Calculated properties

AlH3(N(CH3)3) adsorbed on Al/Cu-terminated η2-CuAl(001) (axes b < c < a) by RPBE//rev-vdW-DF2 (remark: the same calculation in rev-vdW-DF2 missed its lab check) => binding energy to the surface (negative if bound) -1.30 eV, formation energy relative to Al(s), CH₄(g), NH₃(g) and H₂(g) 2.07 eV
individual Cs atom on a free-standing 1H-WSe₂ membrane with a hole of one W atom and the six Se atoms bonded to it, at the energy maximum along the penetration reaction coordinate by r2SCAN+rVV10 => absolute out-of-plane displacement from the sheet mid-plane 0.00 Å, Bader charge of Cs 0.59 e, local magnetic moment on the Cs atom from Hirshfeld partitioning 0.02 μB, total magnetic moment 1 μB, d_min(Cs–W) 3.32 Å, d_min(Cs–Se) 3.73 Å
wurtzite aluminium nitride (space group P6₃mc), N self-interstitial (Nᵢ), total spin moment of 2 μB in the +1 charge state and 1 μB in the 0 charge state by HISS (remark: such values missed their lab check) => structural relaxation energy of the q = +1 state from the atomic positions of the q = 0 state 1.44 eV, mean number of phonons emitted (Huang–Rhys factor) on relaxing in charge state +1 from the charge 0 geometry 28, effective mode energy in charge state +1, one-dimensional +1/0 configuration coordinate 48 meV, structural relaxation energy of the q = 0 state from the atomic positions of the q = +1 state 1.28 eV, mean number of phonons emitted (Huang–Rhys factor) on relaxing in charge state 0 from the charge +1 geometry 22, effective mode energy in charge state 0, one-dimensional +1/0 configuration coordinate 55 meV
a-InGaZnO (In:Ga:Zn = 5:1:6), O atom (bonded to 2 In and 1 Zn; 3.04 Å from the defect) at interstitial H (charge -1; as H on metal; nearest metals In at 1.8 Å, Ga at 2.2 Å, Zn at 2.6 Å, Zn at 2.7 Å and Ga at 2.9 Å) by r²SCAN (remark: such values missed their lab check; a learned potential made the glass; usually not the lowest form at this charge; the sign means little, as η is near 1) => ¹⁷O quadrupole coupling constant (C_Q) 3.74 MHz, quadrupolar asymmetry parameter ηQ 0.91
indium zinc oxide (amorphous, 1 In per 5 Zn), Zn atom (bonded to 3 O and 1 H; to 4 O without the defect; 1.60 Å from the defect) at an O vacancy holding one H (charge -1; as H on metal; the missing O was bonded to 1 In and 3 Zn; nearest metals Zn at 1.6 Å, Zn at 1.9 Å, In at 2.1 Å, Zn at 2.5 Å and Zn at 3.1 Å) by HSE06 on r2SCAN geometries (remark: such values missed their lab check; a learned potential made the glass; it may ionize in a larger cell; metals trap two of the electrons, and in HSE06 such forms are almost never as stable as charge +1) => electric quadrupole interaction constant C_Q(⁶⁷Zn) 13.5 MHz
gaseous LaCl2(NEt2), name: dichloro(diethylamido)lanthanum by G0W0@ωB97X-D3(BJ)//ωB97X-D3(BJ) (remark: not checked against measurements) => negative of the energy of occupied level 1 relative to vacuum, counted from the highest, degenerate levels grouped 8.5 eV, negative of the energy of occupied level 2 relative to vacuum, counted from the highest, degenerate levels grouped 10.2 eV, negative of the energy of occupied level 3 relative to vacuum, counted from the highest, degenerate levels grouped 10.8 eV, negative of the energy of occupied level 4 relative to vacuum, counted from the highest, degenerate levels grouped 11.1 eV, negative of the energy of occupied level 5 relative to vacuum, counted from the highest, degenerate levels grouped 11.2 eV, negative of the energy of occupied level 6 relative to vacuum, counted from the highest, degenerate levels grouped 11.2 eV
interstitial Pt in fluorinated silica glass (SiOF) containing 7% F, q = 0, mean over supercells by r²SCAN (remark: the glass is a bond-switching model) => Bader charge of Pt at the transition state of migration -0.12 e, M_tot (migration transition state) 0.0 μB, nearest-neighbor distance of Pt at the transition state of migration 2.05 Å, E_strain of the glass (transition state of migration) 1.73 eV
SnSSe(Se-Sn-S)/HfSe₂ on sliding AbC AcB → AbC BaC, SnSSe on top and its atoms listed from the bottom, bottom-up stacking notation, uppercase anions, strained into a commensurate 1×1 cell by r2SCAN+rVV10 (remark: not checked against measurements) => Eb (AbC AcB stacking) 16.79 meV/Å^2, sliding barrier out of AbC AcB stacking 20.04 meV per unit cell, sliding barrier normalized by interface area, out of AbC AcB stacking 1.652 meV/Å^2, sliding barrier out of AbC BaC stacking 8.35 meV per unit cell, max. interlayer shear stress τ_max leaving AbC AcB stacking order 352 MPa
unmodified niobium (110), ordered monolayer of the amine C8H19N (R-NH2 → RNH2*, R = octyl) by rev-vdW-DF2 (remark: this kind of calculation missed its lab check) => packing density with the lowest energy per molecule among 3.72, 4.34 and 5.21 3.72 molecules/nm²
Al₈SbAs₇ (space group F-43m), Si substituting for As (SiAs), ordered alloy, Wyckoff position 4b, coordinated by 4 Al at an average distance of 2.48 Å by r2SCAN with HSE06 band edges (remark: this method missed its lab check) => highest stable charge state 0.00 e, lowest stable net charge -1 e
cubic BN (F-43m) doped with Si on 1.56% of the B sites (1.3×10²¹ cm⁻³), neutral dopants on a regular lattice, r2SCAN cell of the dopant-free crystal by r²SCAN (remark: not checked against measurements) => average linear lattice strain if the cell were allowed to relax 0.325 %, lattice strain Δa/a0 normalised by the number of dopant atoms per unit volume 2.45 Å^3, calculated band gap change due to dopant-induced lattice strain alone -0.013 eV
layered hexagonal phase of AlN containing calcium at 25% and germanium at 25% of the cation sites, constrained to stay flat, cell and ions relaxed to zero stress, single Al₂₄Ca₁₂Ge₁₂N₄₈ SQS cell by r2SCAN+rVV10 (remark: not checked against measurements) => lattice constant a 3.465 Å, c-axis lattice parameter 4.433 Å